DFT results

[r²SCAN] silicon, Al interstitial (Al_{i}), defect with full tetrahedral symmetry, q = +2: average Al–Si bond length (4 bonds of the defect Al, 64-site supercell, single k-point) = 2.474 angstrom, net integrated spin magnetization = 1 μ_B